Calculated properties

Formula  Space group  System  Theory  Remark  Formation energy [eV]
ordered Sn$_{0.4}$Si$_{0.1}$Ge$_{0.5}$  Cm, monoclinic  neutral silicon antisite on the tin site (SiSn) (site 2 of 4), 30-atom cell, from the pure elements  HSE06 hybrid DFT  doubtful: it includes the strain energy of another functional's geometry  0.2
CuBaAs  P6$_{3}$/mmc, hexagonal  neutral arsenic-site vacancy (VAs), 24-atom cell, from the pure elements  PET-MAD-S 1.6 (machine-learned potential)  -  4.0